Computed values

Au3Cu2Ag (C2/m); MS1 (remark: doubtful: it includes the strain energy of another functional's geometry); mixing energy relative to AuCu and AuAg in the P4/mmm structure: 30.56 meV per atom